First-principles data

Cd₂Al₂Se₅ (No. 164) | rVV10 | enthalpy of formation: -0.65 eV atom⁻¹
ScZr₂NbO₈ (No. 82) | PBEsol | enthalpy of formation: -3.30 eV atom⁻¹
w-BN (P63mc) | RPA@r2SCAN | enthalpy of formation: -1.29 eV atom⁻¹; vs experimental value: formation enthalpy -262 kJ/mol (w-BN (wurtzitic), 298 K, derived from measured w-BN to h-BN transformation enthalpy, differential scanning calorimetry)
Ta₂TiVSi₄ (No. 25) | PBEsol | enthalpy of formation: -0.41 eV atom⁻¹
TaNb₂Mn (No. 71) | r2SCAN+rVV10 (remark: doubtful: it includes the strain energy of another functional's geometry) | enthalpy of formation: 0.03 eV atom⁻¹
kesterite-type Cu₂ZnGeTe₄ | HSE06 (remark: doubtful: it includes the strain energy of another functional's geometry) | enthalpy of formation: -0.31 eV atom⁻¹
HfMn₂Pt₉ (No. 164) | PET-OMat-S (machine-learned potential) | enthalpy of formation: -0.61 eV atom⁻¹
CsRbCaClI3 (Imm2) | PBEsol | enthalpy of formation: -1.88 eV atom⁻¹
CaAu₂Al (No. 166) | PBEsol | enthalpy of formation: -0.63 eV atom⁻¹
Rh₂CuTi₃ (No. 65) | LDA (remark: doubtful: it includes the strain energy of another functional's geometry) | enthalpy of formation: -0.52 eV atom⁻¹
Y₃TaO₇ (No. 63) | rVV10 (remark: doubtful: it includes the strain energy of another functional's geometry) | enthalpy of formation: -3.65 eV atom⁻¹
Ba2MgO2I2 (I4/mmm) | PBEsol+D3(BJ) (remark: doubtful: it includes the strain energy of another functional's geometry) | enthalpy of formation: -2.49 eV atom⁻¹